[HISS] (100) orthorhombic CdHg4S2Se3 surface (Imm2), 6.4 Å film: calculated Eg = 1.9 eV
[HSE06] (010) orthorhombic Ca3Pd2Au surface (Cmmm), 7.4 Å film: calculated Eg = 0.0 eV
[HISS] (001) tetragonal LaAu4 surface (I4/mmm), 4.8 Å film: calculated Eg = 0.0 eV
[HSE12+SOC] PbSe (P63/mmc), (10-10) surface, 10.9 Å film: calculated Eg = 0.6 eV [lab value: bulk PbSe (Fm-3m): band gap = 0.27 eV (approximate)]
[AM05] tetragonal SrMg6In2 (P4/mmm): calculated Eg = 0.0 eV
[rev-vdW-DF2] monoclinic AlSc2GaN4 (P2/m): calculated Eg = 1.2 eV
[HSE06] (100) tetragonal Nb7Mo surface (I4/mmm), 9.2 Å film: calculated Eg = 0.0 eV
[HSE06] (100) tetragonal Cs4PtO4 surface (I4/m), 8.5 Å film: calculated Eg = 1.2 eV
[LDA] orthorhombic K2Pd3Te4 (Fmmm): calculated Eg = 0.2 eV
[GGA-PBEsol] (100) orthorhombic ZrTa2C surface (Cmmm), 4.8 Å film: calculated Eg = 0.0 eV
[HISS] tetragonal Sr3BeN2O (P4/mmm): calculated Eg = 2.6 eV
[GGA-PBEsol] RhNiGe4 (C2/m): calculated Eg = 0.0 eV
[r²SCAN] (001) orthorhombic Pd6NiAl2 surface (Fmmm), 12.0 Å film: calculated Eg = 0.0 eV
[r2SCAN+D3(BJ)] ZrRhCuIn (F-43m), (110) surface, 9.1 Å film: calculated Eg = 0.0 eV
[r²SCAN] monoclinic Ta5MoIr6 (Pm): calculated Eg = 0.0 eV
[HISS] tetragonal Rh3Pd (P4/mmm): calculated Eg = 0.0 eV
[HSE06] trigonal Ba3FeNb2O9 (P-3m1) (remark: doubtful): calculated Eg = 1.7 eV
[r²SCAN] (100) tetragonal PdZn8 surface (I4/mmm), 8.1 Å film: calculated Eg = 0.0 eV
[r²SCAN] (100) tetragonal Sr2Pd4P3 surface (I-4m2), 8.4 Å film: calculated Eg = 0.0 eV
[vdW-DF-cx] (100) triclinic Ag3Zn4Al4 surface (P-1), 4.7 Å film: calculated Eg = 0.0 eV
[HSEsol] (001) monoclinic Fe2IrRh6 surface (C2/m), 12.9 Å film: calculated Eg = 0.0 eV
[HSE12s] (010) orthorhombic Mg3Pd3Ga2 surface (Cmcm), 9.9 Å film: calculated Eg = 0.0 eV
[r²SCAN] trigonal dicesium cerium hexachloride (Cs2CeCl6) (P-3m1): calculated Eg = 1.9 eV
[HSE06] delafossite CuAlO2 (R-3m), (11-20) surface, 8.5 Å film: calculated Eg = 3.1 eV